First-principles data

Formula & Space group & Case & Functional & Remark & Result & experiment \\
\hline
PtGe2 & Pnnm & (010) surface, 9.3 Å film & DFT (r2SCAN) & - & electronic DOS in a window of about ±0.2 eV centered on the Fermi energy 0.591 states/eV per atom & - \\
Ta$_{2}$LiKO$_{6}$ & R3 & - & DFT-PBE & - & cell volume per atom 12.9 Å3/atom & - \\
Al$_{3}$In$_{2}$As$_{5}$(11-20) surface & R3m & 6.2 Å thick film & DFT-PBE & - & EA 4.70 eV & - \\
hcp Co & - & - & DFT (LDA) & - & electronic DOS in a window of about ±0.4 eV centered on the Fermi energy 0.907 states/eV per atom; spin polarization near the Fermi level -59.46 %; highest spin moment of any atom 1.625 μB & ordered moment 1.72 μB (for Co, 0 K, neutron diffraction) \\
In$_{4}$N$_{2}$PAs & I-42m & neutral As vacancy (V$_{As}$), 32-atom supercell, elemental reference states & DFT (LDA) & doubtful: it includes the strain energy of another functional's geometry & formation energy 1.60 eV & - \\
SnSi4C5 & Cm & P substituting for C (site 3 of 5), 1 in 15 & MACE-MPA-0 (machine-learned potential) & - & substitution energy E$_{sub}$ 1.39 eV & - \\
ZnReTaMg & F-43m & substitutional Cr impurity at the Re site (Cr$_{Re}$), substitution level 1/8 & DFT-PBEsol & - & electronic DOS in a window of about ±0.4 eV centered on the Fermi energy 0.624 states/eV per atom & - \\
NiTiSi$_{2}$ & Pmn2$_{1}$ & - & DFT (r2SCAN) & - & electronic DOS in a window of about ±0.2 eV centered on the Fermi energy 0.327 states/eV per atom & - \\